Q: What does PBE+D3 give for Hg incorporated on the Al sublattice (next to 3 As and 1 P) in GaAl$_2$P$_2$As (P3m1) (1 out of 8) (remark: doubtful: the cell isn't fully relaxed)?
A: The net magnetic moment of the simulation cell (spin only) is 0.555 μB and the highest spin moment of any atom is 0.148 μB.

Task: estimate the DFT (PBE) result for C substituting for N (site 2 of 4) in Mg2GeSiN4 (Pc) (1 in 16).
Answer: net magnetic moment of the simulation cell (spin only) 1 μB and highest spin moment of any atom 0.384 μB

Q: What does DFT (PBE) give for Ti incorporated on the In sublattice (site 1 of 2) in AgCuIn$_2$Te$_4$ (I$\bar{4}$) (1 out of 8)?
A: The net magnetic moment of the simulation cell (spin only) is 0.937 μB and the highest spin moment of any atom is 1.061 μB.

Task: estimate the DFT (LDA) result for Sb incorporated on the S sublattice (next to 3 Hf) in HfZrS$_4$ (P$\bar{3}$m1) (1 out of 16) (remark: doubtful: the moment doesn't fit the electron count, so bands are partly filled on this k-mesh).
Answer: net magnetic moment of the simulation cell (spin only) 0.507 μB and highest spin moment of any atom 0.219 μB

Q: What does DFT (PBE) give for Cr incorporated on the Ni sublattice in NiZrF$_6$ (Fm$\bar{3}$m) (1 out of 4) (remark: doubtful: the moment doesn't fit the electron count, so bands are partly filled on this k-mesh)?
A: The net magnetic moment of the simulation cell (spin only) is 9.079 μB and the highest spin moment of any atom is 2.821 μB.

Q: What does DFT (PBE) give for Ga substituting for Si (site 5 of 5) in PbGeSi14 (P-42m) (1 in 28) (remark: doubtful)?
A: The net magnetic moment of the simulation cell (spin only) is 0.248 μB and the highest spin moment of any atom is 0.015 μB.

Q: What does DFT (PBE) give for N incorporated on the O sublattice (next to 1 Cd and 3 Zn) in CdZnO$_2$ (P3m1) (25% N-doped) (remark: doubtful: the moment doesn't fit the electron count, so bands are partly filled on this k-mesh)?
A: The net magnetic moment of the simulation cell (spin only) is 0.550 μB and the highest spin moment of any atom is 0.334 μB.

Q: What does DFT (PBE) give for a neutral K-site vacancy in hieratite (KSF) (36-site supercell)?
A: The net magnetic moment of the simulation cell (spin only) is 1 μB and the highest spin moment of any atom is 0.040 μB.